DFT results

Within r2SCAN, the MgNi₂O₅(010) surface (Cmcm, No. 63) (top layer MgO₂, then O) is found to have a surface energy of 0.42 J/m2.
the hexagonal VBaS₃(112̄0) surface (top layer S, then BaVS) was studied in r2SCAN, where its surface energy equals 0.39 J/m2.
Within r2SCAN, the (10-12) surface of CaZn2P2 (P-3m1) (ending in half a plane of Ca over Zn) is found to have a surface energy of 0.84 J/m2.
the PbSb2O6-type CaSb₂O₆(101̄1) surface (top layer O, then O and Sb) was studied in r2SCAN, where its surface energy equals 1.06 J/m2.